HSE06 on r2SCAN geometries predicts that a Zn atom (neighbours O at 1.94, 1.99, 2.04 and 2.35 Å; nearest metal Ga at 2.96 Å; 6.34 Å from the defect) at an O vacancy holding one H (charge 0; as H on metal; the missing O was bonded to 1 In, 2 Ga and 1 Zn; nearest metals Ga at 1.8 Å, In at 2.5 Å, Ga at 2.6 Å, Zn at 2.6 Å and Zn at 3.3 Å) in amorphous InGaZnO4 of low density (5.53 g/cm³) (remark: a learned potential made the glass; it may ionize in a larger cell; this form is never the stable one in HSE06) has a net s spin on the atom (in its PAW sphere) of 0.003 electrons, a net p spin on the atom (in its PAW sphere) of 0.000 electrons and a net d spin on the atom (in its PAW sphere) of 0.001 electrons.